Computed values

When the reaction SiHI3* → SiHI2* + I* on Co/Si-terminated CoSi(100) is calculated with optB88-vdW//rev-vdW-DF2 (remark: not checked against measurements; an adsorbate has partly split), the reaction energy (each species adsorbed separately) is -0.36 eV. When the reaction Mo(C6H6)2 → C12H11Mo* + H* (by C-H scission, on the surface's metal atoms) at a full inhibitor layer of acetylacetone (enol) (bound by Hacac → C5H7O2* + ½ H2; 3.4 per nm²) on bare TiN(100) slab (surface cell area 1.78 nm², p = 10 Pa) is calculated with transition-state theory on r²SCAN+rVV10 (remark: not checked against measurements; a structure isn't fully relaxed; from a constrained structure, not a true saddle; its electronic state is in doubt; the final products' energy is unknown; with estimated vibrations), the log10 of the net rate per site in s⁻¹, ignoring competing reactions (150 °C) is -55.6, the log10 of the net rate per site in s⁻¹, ignoring competing reactions (250 °C) is -45.0 and the log10 of the net rate per site in s⁻¹, ignoring competing reactions (350 °C) is -37.7. When the reaction O-H* + O-ZnEt* → (O)2Zn* + C2H6 (later ligand exchange; following O-H* + ZnEt2 → O-ZnEt* + C2H6; the grafted Zn is bonded to one O and two OH of the surface) on OH-terminated α-Al$_2$O$_3$(0001) with a bridging-OH coverage of 15.3 per nm² (surface supercell of 1.37 nm²) is calculated with transition-state theory on HSE06-D3(BJ)//r²SCAN+rVV10 (remark: r2SCAN+rVV10 missed its lab check on barriers), the log10 of the rate constant of crossing the barrier in s⁻¹ (100 °C) is -4.2, the log10 of the rate constant of crossing the barrier in s⁻¹ (200 °C) is -0.7, the log10 of the rate constant of crossing the barrier in s⁻¹ (300 °C) is 1.7 and the log10 of the rate constant of crossing the barrier in s⁻¹ (400 °C) is 3.3. We ran HSE on Co on the In site (Co$_\text{In}$) in bixbyite In$_2$O$_3$ (S$_6$ site of the In sublattice, no net charge) and found that its distance from Co to O (the 6 nearest O) is 1.99 Å and its stretching force constant between Co and O (the 6 nearest O) is 2.6 eV/Å². We ran HSE06 on r²SCAN geometries on a Ga atom (neighbours O at 1.87, 1.87 and 1.89 Å; H at 1.54 Å; nearest metal In at 3.00 Å; 1.54 Å from the defect) at interstitial H (charge -1; as H on metal; nearest metals Ga at 1.5 Å, In at 2.3 Å, In at 2.9 Å, In at 3.1 Å and In at 3.3 Å) in amorphous InGaZnO_x (In/Ga/Zn molar ratio 2/1/1) (remark: such values missed their lab check; a learned potential made the glass; usually not the lowest form at this charge; includes a lasting rearrangement of the glass; the sign means little, as η is near 1) and found that its quadrupole coupling C_Q of ⁷¹Ga is 29.5 MHz and its field-gradient asymmetry η is 0.97. We ran RPBE-D3//r²SCAN+rVV10 on CH$_2$F$_2$ on the bare p(2×2)-reconstructed Si(100) surface with buckled dimers (adsorbed without dissociation, 0.85/nm²) (remark: the same calculation in r2SCAN+rVV10 missed its lab check) and found that its adsorption energy (negative if bound) is -0.14 eV. We ran HSE on polar orthorhombic (Pca21) Hf$_{0.5}$Zr$_{0.5}$O$_2$ with Dy on 6.25% of the cation sites and compensating vacancies on 1.56% of the O sites (fully relaxed Hf$_{15}$Zr$_{15}$Dy$_2$O$_{63}$ supercell, one special quasi-random structure) (remark: not checked against measurements; 4f levels left out) and found that its calculated band gap (counting any defect levels) is 5.0 eV. We ran r²SCAN on a Si dangling bond (backed by three Si, a model of the Pb1 centre) near the interface of Si$_4$O$_5$N$_2$ on (001) silicon (1.0 Å into the Si from interface 2, total charge +1, reaction: Si-H + H on an anion → bare Si + H2) (remark: one path at one site in one model; the H2 is bound to the site; the same calculation in HSE06 missed its lab check) and found that its forward barrier is 0.48 eV, its reverse barrier is 0.12 eV and its reaction energy (final less initial state) is 0.36 eV. We ran r²SCAN-D4//ωB97X-D3(BJ) on the gas-phase electron-impact dissociative ionization GeHI$_2$ + e⁻ → I⁺ + GeHI + 2e⁻ (remark: not checked against measurements) and found that its thermochemical threshold energy at 0 K is 12.03 eV. When gaseous Ta(NH2)4 (name: tetraamidotantalum) is calculated with B2GP-PLYP-D3(BJ)//ωB97X-D3(BJ) (remark: not checked against measurements; the ion is at best metastable), the adiabatic electron affinity is -0.18 eV and the anion vertical detachment energy is 0.58 eV. We ran r²SCAN on r²SCAN+rVV10 geometries on the adsorbed product of the step N-H* + Ru(EtCp)2 → N-Ru(EtCp)* + EtCpH on β-Si$_3$N$_4$(0001) surface with 6.0 NH$_2$ and 6.0 NH groups per nm² (adsorbate coverage of 0.67 per nm²) (remark: the product may have lower forms) and found that its shift of the vacuum level by the adsorbate (relative to the adsorbate-free surface) is 0.29 eV. When TiP in P6$_3$/mmc, No. 194 is calculated with r²SCAN + Boltzmann transport with electron-phonon scattering (remark: this method missed its lab check on Hall coefficients for a constant mean free path), the ordinary weak-field Hall coefficient at 295 K (negative if electron-like) (field along a) is 0.809 ×10⁻¹⁰ m³/C, the ordinary weak-field Hall coefficient at 295 K (negative if electron-like) (field along c) is -2.28 ×10⁻¹⁰ m³/C and the ordinary weak-field Hall coefficient at 295 K (negative if electron-like) (averaged over directions) is -0.220 ×10⁻¹⁰ m³/C. When a shorted capacitor of polar (Pca21) HfO2 (001) between N-ended TaN(111) electrodes (8 cation planes thick, rock-salt TaN strained to fit the film, abrupt single-domain model, polarization counted from cubic fluorite) is calculated with RPBE on r²SCAN+rVV10 geometries (remark: the same calculation in r2SCAN+rVV10 missed its lab check; an electrode reconstructed; includes any change in the interface's bonding), the change in the electron barrier on polarization switching (pointing away from the electrode minus toward it) is -1.46 eV. When the aqueous oxidation of the Si-H bond of Si(SiH3)(CH3)(OH)-H (a cluster model of silicon with carbon) by HO2⁻ (reactants plus 3 explicit H2O, etchant conc. 1 M, multistep oxidative route) is calculated with LC-ωPBE-D3(BJ)/SMD//B3LYP-D4 (remark: this method missed its lab check; no saddle was found, so a constrained structure stands in for it), the Gibbs energy of the first transition state relative to the separated reactants (Si-O forms, 25 °C) is 30.4 kJ/mol. When a polycrystalline L12 Al3Sc interconnect line with no liner (aspect ratio 2, 295 K, diffuse walls, grain length = line width) is calculated with r²SCAN + a Boltzmann-Landauer line model (remark: not checked against measurements; some of the line model's inputs missed their lab checks; the grain boundaries' resistance may depend on the cell), the total resistivity (8 nm wide trench) is 41.2 μΩ cm, the total resistivity (10 nm wide trench) is 34.2 μΩ cm, the total resistivity (15 nm wide trench) is 24.8 μΩ cm, the total resistivity (20 nm wide trench) is 20.1 μΩ cm and the total resistivity (50 nm wide trench) is 11.6 μΩ cm. When InGaZnO$_4$ (R3m) containing 1.4×10²¹ cm⁻³ of Hf_Zn defects (11.1% of Zn sites) (crystalline, Ga and Zn in distinct layers, ordered neutral dopants, lattice constants fixed at pristine r2SCAN values, SOC neglected) is calculated with TASK on r²SCAN geometries (remark: the same calculation in HSE06 missed its lab check), the calculated change in the band gap on doping (between the host-like band edges) is 0.066 eV.